Formula & Space group & Theory & Result \\
\hline
Y$_{3}$ZrAg$_{2}$ & P4/mmm & DFT-r2SCAN & nearest-neighbour Y–Ag distance 3.13 Å; nearest-neighbour Y–Zr distance 3.38 Å \\
Sc3RuPd2 & P4/mmm & DFT-r2SCAN & nearest-neighbour Sc–Ru distance 2.77 Å; nearest-neighbour Sc–Pd distance 2.82 Å \\
TlIn4Br5 & Immm & r²SCAN+rVV10 & nearest-neighbour In–Br distance 3.27 Å; nearest-neighbour Tl–Br distance 3.28 Å \\
Mg$_{3}$CuGa$_{3}$Ge$_{2}$ & P$\bar{6}$2m & DFT-r2SCAN & nearest-neighbour Cu–Ga distance 2.57 Å; nearest-neighbour Ga–Ge distance 2.61 Å; nearest-neighbour Mg–Cu distance 2.69 Å \\
BaTe5 & Cmmm & r²SCAN+rVV10 & nearest-neighbour spacing d(Te–Te) 3.03 Å; nearest-neighbour Ba–Te distance 3.57 Å \\
Sc5Co6Al & Cmmm & DFT-r2SCAN & nearest-neighbour Sc–Co distance 2.61 Å; nearest-neighbour Co–Al distance 2.62 Å \\
La$_{5}$Ru$_{3}$Al$_{2}$ & I2$_{1}$3 & DFT-r2SCAN & nearest-neighbour Ru–Al distance 2.63 Å; nearest-neighbour La–Ru distance 2.80 Å \\
Cs2GeP4O13 & P-1 & DFT-r2SCAN & nearest-neighbour P–O distance 1.47 Å; nearest-neighbour Ge–O distance 1.87 Å; nearest-neighbour Cs–O distance 2.95 Å \\
La3SnO & Imm2 & r²SCAN+rVV10 & nearest-neighbour La–O distance 2.39 Å; nearest-neighbour La–Sn distance 3.33 Å \\
PaCl$_{4}$F & I4/m & r²SCAN+rVV10 & nearest-neighbour Pa–F distance 2.26 Å; nearest-neighbour Pa–Cl distance 2.50 Å \\
BaSn$_{3}$ & R$\bar{3}$m & DFT-r2SCAN & nearest-neighbour spacing d(Sn–Sn) 2.97 Å; nearest-neighbour Ba–Sn distance 3.59 Å \\
Sc(NH$_{3}$)$_{2}$Br$_{3}$ & P$\bar{1}$ & r²SCAN+rVV10 & nearest-neighbour N–H distance 1.02 Å; nearest-neighbour Sc–N distance 2.24 Å; nearest-neighbour H–Br distance 2.52 Å; nearest-neighbour Sc–Br distance 2.53 Å \\
TiRhPdCu & Pmmm & DFT-r2SCAN & nearest-neighbour Pd–Cu distance 2.60 Å; nearest-neighbour Ti–Rh distance 2.60 Å \\
Y$_{3}$ScPd$_{2}$ & Immm & DFT-r2SCAN & nearest-neighbour Y–Pd distance 2.76 Å; nearest-neighbour Sc–Pd distance 2.77 Å \\
BaAg$_{2}$Al$_{4}$ & Cmmm & DFT-r2SCAN & nearest-neighbour Ag–Al distance 2.66 Å; nearest-neighbour Ba–Ag distance 3.43 Å \\
LaY$_{3}$Co & Pm$\bar{3}$m & DFT-r2SCAN & nearest-neighbour Y–Co distance 2.67 Å; nearest-neighbour La–Y distance 3.78 Å \\
Li$_{2}$MgPd$_{4}$Si & R$\bar{3}$m & DFT-r2SCAN & nearest-neighbour Pd–Si distance 2.45 Å; nearest-neighbour Li–Pd distance 2.53 Å; nearest-neighbour Mg–Pd distance 2.66 Å \\
Gd2CoZnAs2O2 & P-4m2 & DFT-r2SCAN & nearest-neighbour Gd–O distance 2.27 Å; nearest-neighbour Co–As distance 2.49 Å; nearest-neighbour Zn–As distance 2.49 Å \\
LiHfO(PO$_{4}$) & C2/c & DFT-r2SCAN & nearest-neighbour P–O distance 1.53 Å; nearest-neighbour Li–O distance 1.84 Å; nearest-neighbour Hf–O distance 2.00 Å \\
LaTi6O12 & Cm & r²SCAN+U & nearest-neighbour Ti–O distance 1.83 Å; nearest-neighbour La–O distance 2.45 Å \\
Hf3Pd2Ga4 & C2/m & DFT-r2SCAN & nearest-neighbour Pd–Ga distance 2.52 Å; nearest-neighbour Hf–Ga distance 2.82 Å \\
MgZr$_{3}$NiIr$_{2}$Al$_{2}$ & Amm2 & DFT-r2SCAN & nearest-neighbour Ni–Al distance 2.43 Å; nearest-neighbour Mg–Ni distance 2.57 Å; nearest-neighbour Zr–Ir distance 2.73 Å; nearest-neighbour Zr–Ni distance 2.76 Å \\
C$_{22}$H$_{24}$O$_{2}$ & P$\bar{1}$ & r²SCAN+rVV10 & nearest-neighbour C–H distance 1.08 Å; nearest-neighbour C–O distance 1.23 Å; nearest-neighbour spacing d(C–C) 1.38 Å \\
Tl$_{2}$ZnV$_{3}$F$_{12}$ & C2/m & r²SCAN+U & nearest-neighbour V–F distance 1.91 Å; nearest-neighbour Zn–F distance 2.00 Å; nearest-neighbour Tl–F distance 2.77 Å \\